DFT results

Crystal & System & Method & Remark & Result \\
\hline
CH$_{3}$OH* → CH$_{3}$* + OH* on PF$_{3}$-precovered Mo(110) (3.6 PF$_{3}$/nm²) & surface cell area 1.12 nm² & harmonic transition-state theory on RPBE//rev-vdW-DF2 & - & log10 of the forward rate constant in s⁻¹ (200 °C) 2.4; log10 of the forward rate constant in s⁻¹ (300 °C) 4.5; log10 of the forward rate constant in s⁻¹ (400 °C) 5.9; log10 of the backward rate constant in s⁻¹ (300 °C, per site at unit coverages) -12.4 \\
HCN* → CH* + N* on Si-terminated TaSi$_{2}$(10-12) with 7.9 Si/nm² preadsorbed & surface cell area 1.53 nm² & harmonic transition-state theory on RPBE//rev-vdW-DF2 & the surface itself rearranges & log10 of the backward rate constant in s⁻¹ (300 °C, per site at unit coverages) -4.3 \\
(100) facet of AgCl & reaction Ag* + Cl* + HCOOH(g) → Ag(HCOO)* + HCl(g) at a top Ag atom (originally bonded to 4 Cl), 1.81 nm² surface cell & ωB97M-V//r2SCAN+rVV10 & not checked against measurements; the whole slab distorted, so it may not be the real surface & reaction energy of the ligand's uptake 0.97 eV \\
(111)-oriented BaTiO$_{3}$/BaZrO$_{3}$ perovskite superlattice & 3 and 1 cation planes in turn, stress-free, space group Cm, pseudocubic axes a ≤ b ≤ c & LDA & the same calculation in r2SCAN+rVV10 missed its lab check; functionals give different space groups; the cell is polar, so this may be a frozen ferroelectric's response & soft-mode frequency along a 64 cm-1; soft-mode frequency along b 64 cm-1; soft-mode frequency along c 139 cm-1; soft-mode share of the ionic permittivity along a 0.70; soft-mode share of the ionic permittivity along b 0.70; soft-mode share of the ionic permittivity along c 0.68 \\
Al–N bond cleavage in Al(OH)F(H$_{2}$O)-NHAl(OH)$_{2}$(H$_{2}$O) (a cluster model of AlN) by HF$_{2}$⁻ in aqueous solution & microsolvated by 3 extra waters, 1 mol/L etchant, metal binds the entering ligand first & ωB97M-V/SMD//B3LYP-D4 & this method missed its lab check; includes the metal's uptake of water; the metal may hold too few waters; forms with a further bridge, which can be much lower, were left out & electronic energy of the reactant complex relative to the separated reactants -112.7 kJ/mol; electronic energy of the first transition state relative to the separated reactants (Al-F forms and H transfer) -64.7 kJ/mol; electronic energy of the first intermediate relative to the separated reactants (with the bond whole and a new group other than water on the metal) -140.2 kJ/mol; electronic energy of the second transition state relative to the separated reactants (Al-F forms) -102.5 kJ/mol; electronic energy of the second intermediate relative to the separated reactants (with the bond whole and a new group other than water on the metal) -166.7 kJ/mol; electronic energy of the product complex relative to the separated reactants -189.8 kJ/mol \\
polar orthorhombic HfO$_{2}$ (space group Pca2_1) with 6.25% of the cations replaced by Ca and 6.25% by W & zero stress, single Hf$_{28}$Ca$_{2}$W$_{2}$O$_{64}$ SQS, lowest-energy unconstrained switching path found, 32 f.u. reversed & r2SCAN+rVV10 & not checked against measurements & switching barrier 36.5 meV per formula unit \\
amorphous Ga$_{2}$O$_{3}$ & O atom (bonded to 3 Ga; 3.40 Å from the defect) at an O vacancy (charge +2; the missing O was bonded to 3 Ga; nearest metals Ga at 1.6 Å, Ga at 2.0 Å, Ga at 2.1 Å, Ga at 3.6 Å and Ga at 3.6 Å) & r²SCAN & not checked against measurements; a learned potential made the glass; includes a lasting rearrangement of the glass; without the cell's charged background, about 0.2 eV higher per unit of positive charge; with the core hole its sign may differ & initial-state O 1s binding-energy shift (relative to its element's mean in the defect-free film) -0.50 eV; initial-state O 1s binding-energy shift (relative to the same atom without the defect) -0.16 eV \\
wurtzite-type AlN containing Hf at 6.25% of cation sites and charge-balancing cation vacancies at 2.08% of cation sites & film orientation (0001), -2% biaxial strain, single quasi-random Al$_{44}$Hf$_{3}$N$_{48}$ supercell, lowest unconstrained path located for switching 48 formula units & r²SCAN & not checked against measurements & switching barrier 79.1 meV per formula unit \\